vdW-DF2 gives Sc2IrNi2Pt (C2/c) (+2.25% shear strain between [001] and [010]) a density of states within about 0.4 eV of the Fermi energy of 0.861 states/eV per atom. r2SCAN predicts that rock-salt cadmium oxide (+2% (001) biaxial strain) has a crystal density of 7.922 g/cm³, an average nearest-neighbor distance of 2.318 Å, a shortest bond length from Cd to its first coordination sphere of 2.318 Å, a longest Cd–neighbour distance in the first coordination sphere of 2.409 Å and a (001) out-of-plane strain of -1.867 %. In experiments on unstrained CdO (cubic, Fm-3m), the density is 8150 kg/m³ (298 K). PBEsol gives monoclinic Ga<sub>5</sub>Al<sub>3</sub>N<sub>5</sub>As<sub>3</sub> (Pm) an atomic volume of 15.1 A^3/atom. HSE06 gives CaLa2O4 (Fd-3m) a theoretical E<sub>g</sub>^dir of 5.364 eV, a G<sub>H</sub> of 39.84 GPa, a polycrystalline Young's modulus (Hill) of 105.1 GPa, an elastic tensor component C<sub>11</sub> of 141.6 GPa, an elastic tensor component C<sub>12</sub> of 73.96 GPa and an elastic tensor component C<sub>44</sub> of 44.43 GPa.